Calculated properties

Calculations on orthorhombic La2Sr2O5(110) surface in No. 64 (alternative slab cut) with r²SCAN (remark: may be polar) yield a surface energy of 1.16 J/m².